Formula & Symmetry & Case & Functional & Remark & Result & measured \\
\hline
Rb4HgNi3F12 & R-3m & - & PBE+U & - & V/N 16.7 Å³/atom & - \\
intermetallic NiCuAl & F$\bar{4}$3m, cubic & - & PET-OMat-S (machine-learned potential) & - & lowest optical phonon frequency at Γ (imaginary shown as negative) 197.2 1/cm & - \\
Ni$_3$Sn$_2$Sb$_2$ (nickel tin antimonide) & C2/m, monoclinic & -1% equibiaxial strain in (001) & DFT (PBE) & - & longest center-to-vertex distance in the Sn coordination polyhedron 2.958 angstrom; out-of-plane strain normal to (001) 0.993 % & - \\
InAlO$_3$ (indium aluminum oxide) & R3m, rhombohedral & - & MACE-MPA-0 (machine-learned potential) & - & elastic stiffness c44 102.5 GPa; isotropic Poisson ratio (VRH) 0.297; polycrystalline longitudinal sound velocity 7.186 km/s; polycrystalline transverse sound velocity 3.860 km/s; elastic Debye temperature θ$_D$ 573.1 K & - \\
CuInW$_2$O$_8$ (copper indium tungsten oxide) & C2/c, monoclinic & -1% equibiaxial strain in (001) & DFT (PBEsol) & - & longest center-to-vertex distance in the Cu coordination polyhedron 2.262 angstrom; out-of-plane strain normal to (001) 0.811 % & - \\
ordered In$_{0.5}$Ga$_{0.5}$S & R3m, rhombohedral & - & revPBE & - & calculated bandgap energy 1.03 eV & - \\
PbGeP2 & P3m1 & -1.2% biaxial strain in the (0001) plane & PBE0 & - & calculated min. direct gap 1.762 eV & - \\
ordered GaSe$_{0.25}$S$_{0.75}$ & P3m1, trigonal & - & PBE+D3(BJ) & - & lowest optical phonon frequency at Γ (imaginary shown as negative) 21.37 1/cm & - \\
NbMoN2 & P-3m1 & +2.4% biaxial strain in the (10-10) plane & PET-MAD-S 1.6 (machine-learned potential) & - & V/N 10.7 Å³/atom & - \\
CdHgZn2S4 & P3m1 & - & DFT (PBEsol) & doubtful & static ε$_r$ 11.8 & - \\
Co2NiSi6 & I4/mmm & +2.4% biaxial strain in the (001) plane & PET-OMat-S (machine-learned potential) & - & V/N 13.2 Å³/atom & - \\
ordered In$_{0.5}$Al$_{0.5}$N & R3m, rhombohedral & pressure: 3 GPa & PBE0@PBE & - & calculated bandgap energy 2.59 eV & In0.5Al0.5N (alloy, wurtzite, P63mc): optical gap = 2.56 eV (film, sputtered on sapphire, degenerate n-type 10^20-10^21 cm-3, Burstein-Moss shifted) \\
B1 barium sulfide & - & - & DFT (LDA) & - & formation enthalpy -2.25 eV atom⁻¹ & formation enthalpy = -443.5 kJ/mol (NaCl type, 298 K) \\
hexagonal NbTe₄W & P-6m2, No. 187 & - & LAK & doubtful: it includes the strain energy of another functional's geometry & formation enthalpy -0.17 eV atom⁻¹ & - \\
RuCoPtNi & Pmmm & - & DFT (PBE) & - & density of states within about 0.2 eV of the Fermi energy 1.536 states/eV per atom; Fermi velocity averaged over the Fermi surface 2.618 10⁵ m/s; degree of spin polarisation around E$_F$ -3.81 %; maximum local spin moment 1.639 μB & - \\
InScSe$_3$ (indium scandium selenide) & P6$_3$/mmc, hexagonal & - & SevenNet-0 (machine-learned potential) & without LO-TO splitting & ω$_{max}$(Γ) 255 1/cm & - \\
ScLuF$_6$ (scandium lutetium fluoride) & P2/m, monoclinic & - & PET-MAD-S 1.6 (machine-learned potential) & - & lowest optical phonon frequency at Γ (imaginary shown as negative) -81.69 1/cm & - \\
intermetallic NbVW$_2$ & P2/m, monoclinic & +2.4% uniaxial deformation along [010], cell otherwise fixed & SCAN & - & density of states within about 0.2 eV of the Fermi energy 0.815 states/eV per atom; Fermi velocity averaged over the Fermi surface 4.705 10⁵ m/s & - \\
ordered In$_{0.25}$Ga$_{0.75}$Se & P3m1, trigonal & +2.4% uniaxial strain parallel to [11$\bar{2}$0] & PBE+D3(BJ) & - & unit cell dimension a 3.838 angstrom; c lattice constant 15.97 angstrom; mass per unit volume 5.139 g/cm³; average distance from each atom to its closest neighbor 2.513 angstrom; shortest center-to-vertex distance in the Ga coordination polyhedron 2.448 angstrom; longest center-to-vertex distance in the Ga coordination polyhedron 2.621 angstrom & - \\
intermetallic CrFeNi$_2$ & Pmmm, orthorhombic & - & AM05 & - & magnetization M 0.00 μB/atom & - \\
cubic perovskite potassium niobate & - & +1% equibiaxial strain in (001) & DFT (PBE) & - & energy relative to the unstrained structure 3.382 meV atom⁻¹; mean in-plane stress (negative in compression) 4.044 GPa & - \\
cubic calcium hafnate & - & - & DFT (LDA) & doubtful & hole effective mass (harmonic mean over directions) 2.131 m_0 & - \\
Ga$_2$AlPAs$_2$ & I$\bar{4}$m2, tetragonal & - & DFT (LDA) & - & V/N 21.6 Å³/atom & - \\
K$_5$CoO$_4$ (potassium cobalt oxide) & Pmn2$_1$, orthorhombic & - & PBE+U & - & V/N 20.0 Å³/atom & - \\